Computed values

transition-state theory on optB88-vdW//r2SCAN+rVV10 predicts that the reaction O-H* + MoCl5 → O-MoCl4* + HCl at a full inhibitor layer of butyltrihydroxysilane (bound by Si(nBu)(OH)3 + H* → SiC4H11O2* + H2O; 2.8 per nm²) on amorphous SiO2 with 4.1 OH/nm² (1.45 nm² cell, gas at 10 Pa) (remark: not checked against measurements; one patch of a glass that a learned potential made; the slab has a lower form; with estimated vibrations) has a log10 of the net rate per site in s⁻¹ at 250 °C, ignoring competing reactions of -5.0, a log10 of the net rate per site in s⁻¹ at 400 °C, ignoring competing reactions of -4.0 and a log10 of the net rate per site in s⁻¹ at 550 °C, ignoring competing reactions of -3.3.